DFT results

CsRb2Ag3Bi2 (space group R-3m), substitutional platinum on the silver site, 1 out of 12 / r2SCAN+D3(BJ)-ATM / ΔE_sub: 0.51 eV
Sc3InC (space group R-3m), substitutional boron on the carbon site, 1 out of 7 / WC (remark: doubtful: it includes the strain energy of another functional's geometry) / ΔE_sub: 1.72 eV
Cu2PdCo4Ni (space group P4/mmm) / HSE06 / average DOS within approximately ±0.4 eV of the Fermi level: 0.399 states/eV per atom / spin polarisation near the Fermi level: -55.20 % / maximum site-projected spin moment: 2.144 μ_B
Zr2VNi3 (space group R-3m), neutral zirconium on the vanadium site, supercell of 24 atoms / MS1 / average DOS within approximately ±0.4 eV of the Fermi level: 1.129 states/eV per atom
(11-20)-oriented BeCd2ZnS4 surface (space group R3m), 9.6 Å thick layer / PBEsol / calculated minimum direct band gap: 1.983 eV
W2TiMoTe8 (space group Pmm2) / HSEsol / average DOS within approximately ±0.4 eV of the Fermi level: 0.296 states/eV per atom
Hf2Ge3SiN8 (space group Cm), In substituting for Ge (3-fold site), 1 in 6 / r2SCAN-L / net spin magnetization integrated over the cell: 0.938 μ_B / maximum site-projected spin moment: 0.109 μ_B
(100)-oriented hafnium germanate surface (space group P-421m), 4.6 Å thick layer / rSCAN / electron affinity: 4.71 eV
Al6B2N2AsP5 (space group P1) / r2SCAN / mean atomic volume: 15.8 A^3/atom
AuAlS2 (space group P2/c), (110) surface, 15.7 Å film / HISS / ionization energy: 7.11 eV
Ti2Co3Al (space group Cmmm), substitutional tantalum on the titanium site, 1 out of 8 / r2SCAN / lattice parameter a: 4.160 Å / lattice constant b: 12.48 Å / lattice parameter c: 2.968 Å / average bond length at the dopant site (8 nearest neighbors): 2.555 Å / volume change per atom: 1.161 %
Hf3S2SeTe3 (space group Cm), 2D form, 1L / rev-vdW-DF2 / average DOS within approximately ±0.2 eV of the Fermi level: 0.190 states/eV per atom
Ti4Ru6Bi2SbAs (space group Cm) / PET-OMAD-S+D3(BJ) (machine-learned potential) / formation enthalpy: -0.38 eV per atom
Sc5GeSe2S3 (space group C2/m) / PBEsol / bulk modulus B_0: 79 GPa
HgGaTeI (space group P3m1), 2D form, 2 ML / r2SCAN+D3(BJ) / cleaving energy: 0.26 J/m²
Ca2LaFeO6 (space group R-3), substitutional manganese on the iron site, 1 out of 4 / HSE06 (remark: not the ground state) / calculated max. energy gap near E_F: 1.506 eV / calculated energy separation between the highest filled and lowest empty states: 0.310 eV / net spin magnetization integrated over the cell: 13 μ_B / maximum site-projected spin moment: 2.864 μ_B
CaIn2SnO6 (space group R3), neutral interstitial calcium, supercell of 30 atoms / DD-r2SCANH / calculated energy separation between the highest filled and lowest empty states: 1.739 eV
(110)-oriented La2OSe2 surface (space group Cmc21), 12.0 Å thick layer / PBEsol / ionization energy: 4.95 eV
SmNi2Sb2 (space group P4/nmm) / SevenNet-l3i5 (machine-learned potential) (remark: not the ground state) / mean atomic volume: 19.8 A^3/atom
monoclinic aluminum niobate / PET-OMAD-S (machine-learned potential) / mean atomic volume: 11.8 A^3/atom
(10-10)-oriented Sc2Ir3Ga surface (space group P-3m1), 7.6 Å thick layer / r2SCAN+SOC / average DOS within approximately ±0.2 eV of the Fermi level: 0.552 states/eV per atom
Sc5CNCl7 (space group P1), close pair / r2SCAN / average DOS within approximately ±0.4 eV of the Fermi level: 0.228 states/eV per atom
barium orthogermanate (space group P21/m) / r2SCAN / formation enthalpy: -2.68 eV per atom
ferroelectric lithium niobate (space group R3c), substitutional zinc on the lithium site, 1 out of 8 / PBEsol (remark: doubtful) / net spin magnetization integrated over the cell: 0.151 μ_B / maximum site-projected spin moment: 0.020 μ_B
(101)-oriented TaMoN surface (space group P4/nmm), 8.6 Å thick layer / HSE06 / WF: 4.64 eV
MnNi14As (space group P4/mmm), neutral oxygen in an interstitial position, supercell of 32 atoms / HISS / net spin magnetization integrated over the cell: 30.72 μ_B / maximum site-projected spin moment: 4.262 μ_B
Ti5Ni4P4 (space group P-1), substitutional cobalt on the nickel site, 1 out of 8 / r2SCAN / lattice parameter a: 3.481 Å / lattice constant b: 7.101 Å / lattice parameter c: 7.102 Å / average bond length at the dopant site (12 nearest neighbors): 2.548 Å / volume change per atom: -0.200 %
Mo2ReS5Te (space group Cm), 2D form, 2 ML / HSE06+D3(BJ) / calculated VBM–CBM gap: 0.00 eV
(100)-oriented Co2Ni3Al2 surface (space group C2/m), 7.5 Å thick layer / AM05 / WF: 4.06 eV
TaRhCoZn (space group I-4m2), (100) surface, 8.0 Å film / r2SCAN / average DOS within approximately ±0.2 eV of the Fermi level: 0.737 states/eV per atom
TaWMo2Se8 (space group Imm2), Nb substituting for Mo, 1 in 4 / HSE06+D3(BJ) (remark: doubtful: the cells may differ in a second way, such as a distortion that only some of them made, so their differences needn't come from the stated change) / average DOS within approximately ±0.4 eV of the Fermi level: 0.290 states/eV per atom
CdZn2S2Te (space group Imm2), substitutional phosphorus on the tellurium site, 1 out of 5 / LDA (remark: doubtful) / net spin magnetization integrated over the cell: 0.246 μ_B / maximum site-projected spin moment: 0.107 μ_B